DFT results

Task: estimate the r2SCAN meta-GGA result for Ga<sub>2</sub>SSe<sub>2</sub> (Cm).
Answer: effective mass of electrons 0.20 mₑ

Q: What does DFT (PBEsol) give for InGaSe<sub>3</sub> (Cc)?
A: The effective mass of electrons is 0.11 mₑ.

Task: estimate the DFT (PBEsol) result for BeZnCd<sub>2</sub>SeTe<sub>3</sub> (Cm).
Answer: effective mass of electrons 0.11 mₑ

Q: What does r2SCAN+D3(BJ)-ATM give for W3Mo2S10 (Cm) (remark: doubtful)?
A: The effective mass of electrons is 0.68 mₑ.

Task: estimate the r2SCAN meta-GGA result for InAlGa2P3Sb (Pm).
Answer: effective mass of electrons 0.15 mₑ

Task: estimate the SOGGA result for ordered Mg<sub>0.5</sub>Cd<sub>0.5</sub>Te<sub>0.5</sub>S<sub>0.5</sub> (Cm).
Answer: effective mass of electrons 0.15 mₑ

Task: estimate the TASK result for a sheet of PtS2 (R-3m) (2 layers) (remark: doubtful).
Answer: effective mass of electrons 0.57 mₑ

Task: estimate the PBEsol+D3(BJ) result for an ultrathin sheet of ordered In<sub>0.5</sub>Ga<sub>0.5</sub>S (P6<sub>3</sub>mc) (N = 2 layers).
Answer: effective mass of electrons 0.20 mₑ

Q: What does optB86b-vdW give for InSbS (C2/m)?
A: The effective mass of electrons is 0.17 mₑ.

Q: What does r2SCAN meta-GGA give for Al5P2AsSb2 (R3m)?
A: The effective mass of electrons is 0.35 mₑ.

Task: estimate the WC result for ordered YTa<sub>0.5</sub>Nb<sub>0.5</sub>N<sub>2</sub>O (Pm) (remark: doubtful).
Answer: effective mass of electrons 1.13 mₑ

Q: What does DFT (PBEsol) give for Rb<sub>2</sub>HgGeSe<sub>4</sub> (I-4)?
A: The effective mass of electrons is 0.27 mₑ.